Calculated properties

Q: What does DFT (PBE) give for tetragonal VWO5 [I4mm]?
A: The volume per atom is 17 Å³ per atom.